ωB97M(2)//PBE0-D3(BJ) predicts that the gas-phase reaction CrCl2 → CrCl + Cl has a bond-breaking enthalpy at 298 K of 380.6 kJ/mol.
CCSD(T)//PBE0-D3(BJ) predicts that the gas-phase reaction CdMe → Cd + Me has a bond-breaking enthalpy at 298 K of 36.1 kJ/mol.